Q: What does HSE06 give for GaAl2Bi3 [Pmn2_1] (lattice fixed to that of GaAl2Sb3)?
A: The computed VBM–CBM gap is 0.37 eV.

Q: What does HSE06 give for MgZn3S2Se2 [Fmm2]?
A: The computed VBM–CBM gap is 2.99 eV.

Task: estimate the PBE0 result for In4Ga3P3As4 [R3m] (-1.5% axial strain in the [0001] direction).
Answer: cell volume per atom 24.6 Å³/atom

Task: estimate the optB86b-vdW+SOC result for paramontroseite VO2 [Pnma] (-2.4% biaxial strain in the (010) plane).
Answer: DOS within ~0.4 eV of E_F 0.529 states/eV per atom, largest on-site spin moment 1.018 μB and max. abs. orbital moment on a single atom 0.024 μB